Simulation summary

- tetragonal SnRh2Ir in I4/mmm: DFT (PBEsol) volume 15.0 Å³ per atom
- MoPt2 in Immm, (001) surface, 12.4 Å film: DFT (PBEsol) mean distance to the nearest neighbour 2.697 Å, distance between the film's outermost nuclei 10.84 Å, shortest distance between two atoms 2.673 Å
- trigonal Fe2Mn in P-3m1: MEAM (force field) volume 11.9 Å³ per atom
- monoclinic BiSbSeTe2 in P2/m, freestanding sheet, 3 layers: HSE03 ionization energy 5.06 eV
- tetragonal PtAu(110) slab in P4/mmm, 11.9 Å film: DFT (PBE) density of states within about 0.2 eV of the Fermi level 0.904 states/eV per atom
- orthorhombic TiZnO3 in Pna2_1: PBE+U (remark: doubtful) electron effective mass 1.96 electron masses
- rocksalt CaS, substitutional phosphorus on the sulfur site, 12.5% P: DFT (PBEsol) lattice constant a 5.651 Å, mean distance from the doped site to its 6 nearest neighbours 2.849 Å, change in volume per atom 1.051 %
- monoclinic Lu2LaCs3S6 in C2/m: DFT (r2SCAN) (remark: doubtful) electron effective mass 0.51 electron masses
- SnSiO4 in C2221, neutral O vacancy (site 2 of 2), 24-atom cell, from the pure elements: DFT (PBE) formation energy 3.32 eV
- zincblende SiGe: PET-MAD-S 1.6 (machine-learned potential) elastic Debye temperature 414.7 K
- trigonal C2Si(11-20) slab in P3m1, 8.8 Å film: HSE03 (remark: doubtful: the step to a band edge, which was taken from another method's bands, may not hold here) electron affinity 4.81 eV
- monoclinic HgCd2Mg2SSe4 in Pm: DFT (r2SCAN) (remark: doubtful: it includes the strain energy of another functional's geometry) energy of mixing from Cd4HgSSe4 and Mg4HgSSe4 in the R3m structure 0.311 meV/atom